DFT results

Sn5Si7 [Cm], at 3 gigapascals / r²SCAN / density of states within about 0.4 eV of the Fermi energy 0.093 states/eV per atom
BaHN [I4mm] / PET-OMAD-S (machine-learned potential) / lowest zone-center optical phonon frequency (negative if imaginary) 169.4 1/cm